Task: estimate the rev-vdW-DF2//r²SCAN+rVV10 result for the etch step (*N)2SiF2 + HF(g) + iPrOH(g) → (*N)SiF3 + *NH + CH3(CH(CH3)(OH))(g) (HF breaking the Si-N back bond, with iPrOH as the proton's relay; once the site has reacted with 1 HF; the site also has a dative bond to *NH2) on NH2/NH-terminated β-Si3N4(0001) (6.0 NH2/nm², 6.0 NH/nm²) (1.50 nm² cell) (remark: not checked against measurements).
Answer: reaction energy (from the separated reactants to the separated products) -0.51 eV and reaction energy (from the separated reactants to the adsorbed products, before desorption) -1.03 eV

Task: estimate the optB88-vdW on rev-vdW-DF2 geometries result for an ordered monolayer of the phosphonic acid C12H27O3P (R-PO(OH)2 → RPO3H* + ½ H2, R = dodecyl) on Cu(111) (clean surface) (5.21 molecules per nm², 2 per cell) (remark: this kind of calculation missed its lab check; such changes were mostly too negative; noisy by about 0.05 eV).
Answer: change in work function on coating -1.03 eV